We ran PBEsol on HSE06 geometries on a silicon atom occupying a lanthanum lattice site in A-type lanthanum sesquioxide (charge 0, spin 1/2, about Cs symmetry, nucleus: La with 7 O at 2.35 to 2.74 Å, 8.64 Å from the atom with the most spin) (remark: hardly checked against measurements for such a metal; this charge is never the stable one; probably depends on the cell's size; the orbital term is left out, and may be large; the isotropic part lacks core polarization) and found that its isotropic part of the ¹³⁹La hyperfine tensor is 14.2 MHz and its axial component T of the ¹³⁹La A-tensor (A∥ = a_iso + 2T) is -0.31 MHz.